Computed values

| Formula | Space group | Method | Remark | Result |
|---|---|---|---|---|
| Sn2HfGeP4 | Cm | r2SCAN+D3(BJ) | doubtful | hole eff. mass (directional harmonic avg.) 0.728 mₑ |
| K3Ag3Sb2 | R-3m | DFT-r2SCAN | doubtful | hole eff. mass (directional harmonic avg.) 0.661 mₑ |
| Sr2ScTaO6 | I4/m | TASK | doubtful | hole eff. mass (directional harmonic avg.) 2.067 mₑ |
| Y2La2TeSe3At4 | No. 8 | r2SCAN+D3(BJ) | - | hole eff. mass (directional harmonic avg.) 0.618 mₑ; ω_max(Γ) of the simulation cell 189.7 1/cm; mixing energy relative to La4TeSe3At4 and Y4TeSe3At4 in the Cm structure 10.71 meV atom⁻¹ |
| lanthanum silver cadmium phosphide (LaAgCdP2) | No. 156 | DFT-PBEsol | - | hole eff. mass (directional harmonic avg.) 0.238 mₑ; G_VRH 38.96 GPa; E_VRH 101.0 GPa; C11 154.2 GPa; C12 50.12 GPa |
| K4H4TeS3 | No. 1 | rev-vdW-DF2 | - | hole eff. mass (directional harmonic avg.) 1.829 mₑ |
| CuNa2PS4 | No. 82 | optB88-vdW | - | hole eff. mass (directional harmonic avg.) 1.764 mₑ |
| PbSrSO6 | No. 149 | r2SCAN+rVV10 | - | hole eff. mass (directional harmonic avg.) 4.463 mₑ |
| Zn3Cd3Se2Te4 | No. 8 | DFT (LDA) | doubtful: the gap is so narrow that the bands may be inverted | hole eff. mass (directional harmonic avg.) 0.120 mₑ |
| TlAsTe2 | R3m | r2SCAN+SOC | doubtful: the gap is so narrow that the bands may be inverted | hole eff. mass (directional harmonic avg.) 0.221 mₑ |
| Sr3BrCl5 | Amm2 | optB88-vdW | doubtful | hole eff. mass (directional harmonic avg.) 1.883 mₑ |
| beryllium cadmium selenide (BeCdSe2) | No. 26 | GLLB-SC | - | hole eff. mass (directional harmonic avg.) 0.457 mₑ |
| Sc2YLi3S3Te3 | No. 157 | DFT-PBEsol | - | hole eff. mass (directional harmonic avg.) 0.319 mₑ; G_VRH 14.37 GPa; E_VRH 38.85 GPa; ω_max(Γ) of the simulation cell 388.7 1/cm; mixing energy relative to LiYSTe and LiScSTe in the P3m1 structure 4.322 meV atom⁻¹; VRH Poisson's ratio 0.352 |
| AuCrSe2 | R3m | DFT-r2SCAN | doubtful: the gap is so narrow that the bands may be inverted | hole eff. mass (directional harmonic avg.) 0.344 mₑ |
| Be4Li4AsP3 | No. 44 | DFT-PBEsol | - | hole eff. mass (directional harmonic avg.) 0.422 mₑ; G_VRH 43.93 GPa; E_VRH 104.5 GPa; VRH Poisson's ratio 0.190; aggregate compressional wave velocity V_P 7.070 km/s |
| magnesium cadmium oxide (Mg4Cd3O7) | No. 139 | DFT-PBEsol | - | hole eff. mass (directional harmonic avg.) 0.703 mₑ; G_VRH 70.12 GPa; E_VRH 181.8 GPa; C11 260.5 GPa; C12 96.65 GPa |
| BaLaNO | R3m | AM05 | - | hole eff. mass (directional harmonic avg.) 1.117 mₑ; C11 152.3 GPa; C12 82.34 GPa; C13 57.93 GPa; C33 163.5 GPa |
| CdZn3SeTe3 | Pmm2 | PBEsol+SOC | - | hole eff. mass (directional harmonic avg.) 0.116 mₑ |
| magnesium aluminum indium selenide (Mg2Al3InSe8) | No. 166 | DFT-HSE06 | doubtful | hole eff. mass (directional harmonic avg.) 1.133 mₑ |
| Sr2Mg2SiGe | Pmc21 | DFT-HSE06 | - | hole eff. mass (directional harmonic avg.) 0.241 mₑ; mixing energy relative to SrMgSi and SrMgGe in the Pnma structure 0.197 meV atom⁻¹ |
| thallium palladium mercury bromide (Tl2PdHgBr6) | No. 12 | mBEEF | doubtful | hole eff. mass (directional harmonic avg.) 2.424 mₑ |
| CsLi2As | R-3m | rMGGAC | - | hole eff. mass (directional harmonic avg.) 0.505 mₑ |
| ScLa3Se4O4 | No. 5 | DFT-HSE06 | - | hole eff. mass (directional harmonic avg.) 0.412 mₑ |
| SrGa2O4 | Fd-3m | mTASK | - | hole eff. mass (directional harmonic avg.) 3.021 mₑ |